| formula | space group | system | method | remark | equilibrium activation energy of diffusion by vacancies, from its most stable site [eV] |
|---|---|---|---|---|---|
| Os | P63/mmc | dissolved La | r²SCAN | this method missed its lab check on differences between solutes; may not be converged with the cell's size; this route is in doubt | 4.63 |